First-principles data

Compound & Case & Theory & Remark & ΔBE(Al 2p3/2) vs. the substrate peak [eV] \\
\hline
clean α-Al₂O₃(0001) surface & surface Al atom (bonded to 3 O, and to O of the adsorbate; 0.2 Å above the adsorbate-free surface's top heavy atom) beside intact adsorbed N2O, surface coverage 0.73 nm⁻² & PBEsol ΔSCF on r²SCAN+rVV10 geometries & - & 0.36 \\
bare AlN(10-10) & surface Al atom (bonded to 3 N, and to O of the adsorbate; 0.1 Å below the adsorbate-free surface's top heavy atom) beside intact adsorbed EtOH, coverage 1.08 per nm² & PBEsol ΔSCF on r²SCAN+rVV10 geometries & its lab check passed, but had no case like this; at best metastable, as a reacted form is lower & 0.60 \\